Relaxed structures from a DFT study of the gas-phase ligand exchange GeCl4 + Ga(CH3)3 → GeCl3CH3 + Ga(CH3)2Cl

They can include metastable forms and fragments. Learned potentials proposed many of the starting structures.

The products' complex (3 C, 4 Cl, 1 Ga, 1 Ge and 9 H atoms, singlet), relaxed in ωB97X-D3(BJ):
18
pbc="F F F"
Cl 0.141 -2.813 1.074
Ge 0.571 -1 2.075
Cl 1.415 0.356 0.605
Cl 2.208 -1.38 3.382
Cl -2.049 -0.138 -0.376
Ga -0.258 0.392 -1.544
C 0.529 -1.135 -2.47
H 1.564 -0.926 -2.782
H -0.061 -1.369 -3.371
H 0.524 -2.022 -1.822
C -0.073 2.321 -1.801
H -0.733 2.654 -2.618
H -0.368 2.86 -0.889
H 0.96 2.599 -2.062
C -0.893 -0.208 3.016
H -1.251 -0.927 3.766
H -1.691 0.032 2.302
H -0.535 0.703 3.515
